DFT results

r2SCAN run on AgBiFe2O6(O2) (space group P1), (-112) face, top layer Ag, then O, from the bulk band edges finished: electron affinity = 5.4 eV